C20H28Br2O4 [P21/c], at 2 GPa by SCAN+rVV10 → reciprocal of the direction-averaged inverse hole effective mass 3.438 mₑ
C5FeO5 [C2/c] by HSE06+D3 (remark: doubtful) → reciprocal of the direction-averaged inverse hole effective mass 6.817 mₑ
BaSrHf2O6 [P4/mmm] by r2SCAN+rVV10 (remark: doubtful) → reciprocal of the direction-averaged inverse hole effective mass 1.235 mₑ
As2CaO4 [I4/mmm, #139] by TASK → reciprocal of the direction-averaged inverse hole effective mass 0.674 mₑ
GeSb2Te4, 2D sheet, -2% uniaxial strain along a shortest lattice vector by r2SCAN → reciprocal of the direction-averaged inverse hole effective mass 0.211 mₑ
LiHg2InSe2S2 [P-4], +1% biaxial strain in the (001) plane by PBEsol → reciprocal of the direction-averaged inverse hole effective mass 0.251 mₑ, total energy per atom referenced to zero strain 0.616 meV per atom, mean in-plane stress σ∥ (positive = tensile) 0.419 GPa
C10H8ClP3 [P-1, #2] by PBEsol+D3 → reciprocal of the direction-averaged inverse hole effective mass 1.954 mₑ
MoN4WZn2 [P-6m2, #187] by PBEsol (remark: doubtful: the gap is so narrow that the bands may be inverted) → reciprocal of the direction-averaged inverse hole effective mass 0.735 mₑ
Au2BaO2 [I4_1/amd, #141] by WC → reciprocal of the direction-averaged inverse hole effective mass 0.376 mₑ, modulus of rigidity (Hill average) 17.85 GPa, Hill-averaged Young's modulus 49.63 GPa, elastic constant C11 102.7 GPa, elastic constant C12 33.36 GPa
BiCa2CsO5 [Immm, #71] by AM05 (remark: doubtful) → reciprocal of the direction-averaged inverse hole effective mass 1.758 mₑ
Br2ClRb3 [P-3m1, #164] by PBEsol → reciprocal of the direction-averaged inverse hole effective mass 1.707 mₑ, modulus of rigidity (Hill average) 7.37 GPa, Hill-averaged Young's modulus 18.94 GPa, elastic constant C11 24.01 GPa, elastic constant C12 8.23 GPa
K2NiF4-type Ca2GeO4, -1.5% biaxial strain in the (001) plane by LDA → reciprocal of the direction-averaged inverse hole effective mass 1.190 mₑ, total energy per atom referenced to zero strain 5.226 meV per atom, mean in-plane stress σ∥ (positive = tensile) -4.904 GPa
S [C2/c, #15], +4.5% shear strain between [010] and [001] by rev-vdW-DF2 → reciprocal of the direction-averaged inverse hole effective mass 0.387 mₑ, total energy per atom referenced to zero strain 1.928 meV per atom, τ_shear 0.568 GPa
Na2HI [P4/mmm] by PBEsol → reciprocal of the direction-averaged inverse hole effective mass 1.180 mₑ, modulus of rigidity (Hill average) 10.31 GPa, Hill-averaged Young's modulus 25.82 GPa, elastic constant C11 32.72 GPa, elastic constant C12 13.29 GPa
C6H2B2Cl2S4 [P-1, #2], at 2 GPa by r2SCAN+D4 (remark: doubtful) → reciprocal of the direction-averaged inverse hole effective mass 0.822 mₑ
BaFeO6ScSr [F-43m, #216] by TASK (remark: not the ground state; doubtful) → reciprocal of the direction-averaged inverse hole effective mass 1.294 mₑ
BaBrS [Immm, #71] by MS1 (remark: doubtful) → reciprocal of the direction-averaged inverse hole effective mass 3.858 mₑ
AsO8Sc2V [I-4, #82], -1% uniaxial strain along [001] by r2SCAN (remark: doubtful) → reciprocal of the direction-averaged inverse hole effective mass 2.516 mₑ
Al2BaO6Zr [P2_1/c, #14], at 5 GPa by PBEsol → reciprocal of the direction-averaged inverse hole effective mass 1.405 mₑ
BrFO2 [Cc, #9] by PBEsol+D3 → reciprocal of the direction-averaged inverse hole effective mass 1.315 mₑ
Na2SSe3Ta2 [P3m1, #156], +1% biaxial strain in the (0001) plane by r2SCAN → reciprocal of the direction-averaged inverse hole effective mass 0.656 mₑ, total energy per atom referenced to zero strain 2.303 meV per atom, mean in-plane stress σ∥ (positive = tensile) 1.853 GPa
HfS6Sn2 [P-31m, #162] by rev-vdW-DF2 → reciprocal of the direction-averaged inverse hole effective mass 0.550 mₑ
InN2Sc [P3m1, #156], -3.6% uniaxial strain along [0001], other dimensions held by r2SCAN → reciprocal of the direction-averaged inverse hole effective mass 0.612 mₑ, applied uniaxial stress (σ > 0 for tension) -3.537 GPa
SrPb2SnTe4 [P4/mmm] by r2SCAN → reciprocal of the direction-averaged inverse hole effective mass 0.174 mₑ
C3H3BrN2O3 [P2_1/m, #11] by r2SCAN+D3(BJ) (remark: doubtful) → reciprocal of the direction-averaged inverse hole effective mass 2.805 mₑ
Ga7N2P5 [I-4m2, #119] by LAK → reciprocal of the direction-averaged inverse hole effective mass 0.265 mₑ
BaLiTe3Y [P2_1/m, #11] by HSE06 (remark: doubtful) → reciprocal of the direction-averaged inverse hole effective mass 0.615 mₑ
Al4AsInSb4 [Imm2, #44], on the lattice of GaAl4AsSb4 by mBJ → reciprocal of the direction-averaged inverse hole effective mass 0.233 mₑ
Mg8SSe7 [P3m1, #156], -3% biaxial strain in the (0001) plane by SCAN+rVV10 → reciprocal of the direction-averaged inverse hole effective mass 0.751 mₑ
C10H10Br2N2 [P-1, #2], at 1 GPa by rVV10 → reciprocal of the direction-averaged inverse hole effective mass 2.801 mₑ
Ag2GaAsSe4 [I-4] by SCAN+rVV10 → reciprocal of the direction-averaged inverse hole effective mass 0.628 mₑ, median optical excitation energy 3.196 eV
AlCuIn4Te8 [P-42m, #111] by SCAN+rVV10 → reciprocal of the direction-averaged inverse hole effective mass 0.220 mₑ